First-principles data

AlN, V$_{\mathrm{N}}$-Sc$_{\mathrm{Al}}$ associate, charge -2, spin 1/2, about C1 symmetry, nucleus: Al with 3 N at 1.95 to 1.97 Å, 2.81 Å from the atom with the most spin by HSE06 (remark: the isotropic part lacks core polarization) => ²⁷Al isotropic hyperfine coupling constant 164 MHz, axial part b of the aluminum-27 hyperfine interaction (A∥ = A$_{iso}$ + 2b) 12.6 MHz
theta-Al$_2$O$_3$ (C2/m, No. 12), V$_{\mathrm{Al}}$-N$_{\mathrm{O}}$ associate, charge +3, spin 1/2, on the Al site with 4 O at a mean 1.77 Å and the O site with 3 Al at a mean 1.83 Å, about Cs symmetry, nucleus: Al with 6 O at 1.82 to 2.17 Å, 3.08 Å from the atom with the most spin by DD-PBE0 on HSE06 geometries (remark: the isotropic part lacks core polarization) => ²⁷Al isotropic hyperfine coupling constant 4.41 MHz, axial part b of the aluminum-27 hyperfine interaction (A∥ = A$_{iso}$ + 2b) 1.08 MHz